Compound  Symmetry  System  Theory  Result
SnNiO3  R-3  absolute temperature 300 K  r²SCAN+U  percentage ratio of third-order to harmonic forces under classical thermal sampling 14; percent 4-phonon contribution to τ⁻¹ of heat-carrying phonons 4; percentage contribution of tunneling to thermal conductivity 2
Ca5P8  C2/m  electrons  r²SCAN + SOC  peak relaxation-time-normalized power factor at 300 K 14 ×10¹⁰ W/(m K² s); peak relaxation-time-normalized power factor at 600 K 30 ×10¹⁰ W/(m K² s); peak relaxation-time-normalized power factor at 900 K 43 ×10¹⁰ W/(m K² s)
UNd3O6Cl3  P63/m  absolute temperature 600 K  r2SCAN meta-GGA  a-axis lattice thermal conductivity of a single 100 nm grain 0.73 W/mK; single-grain lattice thermal conductivity κ_l (b axis, 100 nm grain) 0.73 W/mK; c-axis lattice thermal conductivity of a single 100 nm grain 1.5 W/mK
NiHfSi  F-43m  absolute temperature 600 K  r2SCAN meta-GGA  upper cut-off frequency enclosing 50% of the integrated spectral thermal conductivity κ(ω) 48 cm-1; upper cut-off frequency enclosing 90% of the integrated spectral thermal conductivity κ(ω) 109 cm-1